Computed values

* amorphous InGaZnO4 of low density (5.53 g/cm³), O atom (bonded to 2 In, 1 Ga and 1 Zn at 1.86 to 2.23 Å), defect-free, quenched sample 4: r2SCAN (remark: such values missed their lab check; a learned potential made the glass) quadrupole coupling C_Q of ¹⁷O -2.39 MHz, field-gradient asymmetry η 0.27
* In-Ga-Zn oxide (amorphous, 5:1:6 metal atomic ratio), O atom (bonded to 2 In and 2 Zn; 3.66 Å from the defect) at interstitial H (charge -1; as H on metal; nearest metals In at 1.9 Å, Zn at 1.9 Å, Zn at 3.0 Å, In at 3.1 Å and In at 3.3 Å): HSE06 on r²SCAN geometries (remark: such values missed their lab check; a learned potential made the glass; usually not the lowest form at this charge) quadrupole coupling C_Q of ¹⁷O 2.67 MHz
* In-Ga-Zn oxide (amorphous, 5:1:3 metal atomic ratio), O atom (bonded to 3 In and 1 Zn; 3.29 Å from the defect) at an O vacancy (charge +2; the missing O was bonded to 3 In and 1 Zn; nearest metals In at 2.3 Å, In at 2.7 Å, Zn at 2.7 Å, In at 2.8 Å and In at 3.4 Å): HSE06 on r²SCAN geometries (remark: such values missed their lab check; a learned potential made the glass; includes a lasting rearrangement of the glass) quadrupole coupling C_Q of ¹⁷O -1.80 MHz
* In-Ga-Zn oxide (amorphous, 2:1:1 metal atomic ratio), O atom (bonded to 3 In at 2.09 to 2.12 Å), non-defective cell, melt-quench realization 3: HSE06 on r²SCAN geometries (remark: such values missed their lab check; a learned potential made the glass) quadrupole coupling C_Q of ¹⁷O 4.76 MHz
* In-Ga-Zn oxide (amorphous, 10:1:1 metal atomic ratio), O atom (bonded to 4 In at 2.09 to 2.27 Å), non-defective cell, melt-quench realization 4: LAK on r²SCAN geometries (remark: such values missed their lab check; a learned potential made the glass) quadrupole coupling C_Q of ¹⁷O -1.58 MHz
* In-Ga-Zn oxide (amorphous, 1:1:4 metal atomic ratio), O atom (neighbours Ga at 1.87 Å (which has 4 O), Zn at 2.02 Å (4 O), Zn at 2.08 Å (4 O), Zn at 2.31 Å (4 O); 2.75 Å from the defect) at an O vacancy holding one H (charge +1; as H on metal; the missing O was bonded to 2 Ga and 1 Zn; nearest metals Zn at 1.9 Å, Ga at 1.9 Å, Ga at 1.9 Å, Ga at 3.2 Å and Ga at 3.4 Å): r2SCAN (remark: such values missed their lab check; a learned potential made the glass) quadrupole coupling C_Q of ¹⁷O -3.52 MHz, field-gradient asymmetry η 0.62
* amorphous In-Ga-Zn oxide (In:Ga:Zn = 1:3:6), O atom (bonded to 1 Ga and 3 Zn; 3.18 Å from the defect) at an O vacancy holding one H (charge -1; as H on metal; the missing O was bonded to 1 Ga and 3 Zn; nearest metals Ga at 1.7 Å, Zn at 2.0 Å, Zn at 2.7 Å, Zn at 3.1 Å and Zn at 3.2 Å): LAK on r²SCAN geometries (remark: such values missed their lab check; a learned potential made the glass; it may ionize in a larger cell; metals trap two of the electrons, and in HSE06 such forms are almost never as stable as charge +1) quadrupole coupling C_Q of ¹⁷O -2.47 MHz
* a-GaZnO (Ga:Zn = 1:2), O atom (bonded to 2 Ga and 1 Zn at 1.84 to 1.96 Å), non-defective cell, melt-quench realization 1: LAK on r²SCAN geometries (remark: such values missed their lab check; a learned potential made the glass) quadrupole coupling C_Q of ¹⁷O 4.36 MHz
* In-Ga-Zn oxide (amorphous, 1:2:1 metal atomic ratio), O atom (bonded to 3 Ga; to 3 Ga and 1 Zn without the defect; 3.93 Å from the defect) at an O vacancy holding one H (charge -1; as H on metal; the missing O was bonded to 3 Ga; nearest metals Ga at 1.4 Å, Zn at 2.0 Å, Ga at 2.3 Å, Zn at 3.0 Å and Ga at 3.2 Å): LAK on r²SCAN geometries (remark: such values missed their lab check; a learned potential made the glass; metals trap two of the electrons, and in HSE06 such forms are almost never as stable as charge +1) quadrupole coupling C_Q of ¹⁷O 3.78 MHz
* amorphous Ga2O3, O atom (bonded to 3 Ga at 1.88 to 1.99 Å), defect-free, quenched sample 4: HSE06 on r²SCAN geometries (remark: such values missed their lab check; a learned potential made the glass) quadrupole coupling C_Q of ¹⁷O -5.43 MHz
* In-Ga-Zn oxide (amorphous, 4:1:1 metal atomic ratio), O atom (bonded to 3 In and 1 Zn; 3.18 Å from the defect) at an O vacancy holding one H (charge +1; as H on metal; the missing O was bonded to 4 In; nearest metals In at 2.0 Å, In at 2.3 Å, In at 2.6 Å, In at 2.6 Å and In at 3.5 Å): HSE06 on r²SCAN geometries (remark: such values missed their lab check; a learned potential made the glass) quadrupole coupling C_Q of ¹⁷O 1.86 MHz
* a-InGaO (In:Ga = 3:1), O atom (bonded to 2 In and 1 Ga at 1.92 to 2.11 Å), non-defective cell, melt-quench realization 4: r²SCAN with semicore states (remark: such values missed their lab check; a learned potential made the glass) quadrupole coupling C_Q of ¹⁷O 4.54 MHz
* amorphous In2O3, O atom (bonded to 4 In; 3.57 Å from the defect) at an O vacancy holding one H (charge +1; as H on metal; the missing O was bonded to 4 In; nearest metals In at 2.2 Å, In at 2.2 Å, In at 2.4 Å, In at 2.6 Å and In at 3.6 Å): LAK on r²SCAN geometries (remark: such values missed their lab check; a learned potential made the glass; includes a lasting rearrangement of the glass) quadrupole coupling C_Q of ¹⁷O -2.77 MHz
* In-Ga-Zn oxide (amorphous, 4:2:3 metal atomic ratio), O atom (bonded to 1 In, 1 Ga and 1 Zn; to 3 In and 1 Zn without the defect; 2.40 Å from the defect) at interstitial H (charge -1; as a hydroxyl; nearest metals In at 2.4 Å, In at 2.5 Å, Ga at 2.9 Å, Ga at 2.9 Å and In at 3.1 Å): LAK on r²SCAN geometries (remark: such values missed their lab check; a learned potential made the glass; it may ionize in a larger cell; metals trap two of the electrons, and in HSE06 such forms are almost never as stable as charge +1; includes a lasting rearrangement of the glass) quadrupole coupling C_Q of ¹⁷O 5.77 MHz
* a-InGaO (In:Ga = 1:5), O atom (bonded to 1 In and 2 Ga; 2.97 Å from the defect) at an O vacancy holding two H (charge +2; as one H on metal and a hydroxyl; the missing O was bonded to 3 Ga; nearest metals Ga at 2.0 Å, Ga at 2.2 Å, Ga at 2.6 Å, Ga at 3.2 Å and Ga at 3.4 Å): r2SCAN (remark: such values missed their lab check; a learned potential made the glass; the sign means little, as η is near 1) quadrupole coupling C_Q of ¹⁷O 4.36 MHz, field-gradient asymmetry η 0.90
* amorphous In-Ga oxide (In:Ga = 1:1), O atom (bonded to 3 In and 1 Ga at 1.84 to 2.36 Å), defect-free, quenched sample 2: LAK on r²SCAN geometries (remark: such values missed their lab check; a learned potential made the glass) quadrupole coupling C_Q of ¹⁷O 2.56 MHz